Computed values

| Compound | Space group | System | Functional | Maximum spin magnetic moment on a single atom [μ_B] |
|---|---|---|---|---|
| Mo4AlS8 | F-43m | +1.5% biaxial strain parallel to (001) | PBE | 0.000 |